bare ruthenium(0001), reaction Hf(NMe2)4 → C8H23HfN4* + H* (by C-H scission; Hf(NMe2)4 = tetrakis(dimethylamido)hafnium) at a full inhibitor layer of phenol (bound by phenol → C6H5O* + ½ H2; 2.5 per nm²), surface cell area 1.57 nm²
functional: r²SCAN+rVV10
Bader charge of the reacting Ru atom at the transition state: 0.02 e
Bader charge of the reacting C atom at the transition state: 0.58 e
Bader charge of the reacting H atom at the transition state: -0.14 e